Computed values

With r2SCAN+rVV10, we obtain for Ta6TlCs2Cl18 (R-3) a number of electrons in occupied 5p states per Cs atom of 6.0, a normalized first moment of the occupied Cs 5p projected density of states about the VBM of -8.43 eV, a number of electrons in occupied 6s states per Tl atom of 2.0, a normalized first moment of the occupied Tl 6s projected density of states about the VBM of -3.95 eV, a number of electrons in occupied 6p states per Tl atom of 0.7 and a number of electrons in occupied 5d states per Ta atom of 3.5.
With r2SCAN+rVV10, we obtain for La6As3TeS2 (C2/m) a number of electrons in occupied 5d states per La atom of 2.0, a number of electrons in occupied 4f states per La atom of 0.2, an occupied La 4f band center relative to the Fermi level of -2.32 eV, a number of electrons in occupied 4s states per As atom of 1.5, an occupied As 4s band center relative to the Fermi level of -10.54 eV and a number of electrons in occupied 4p states per As atom of 3.7.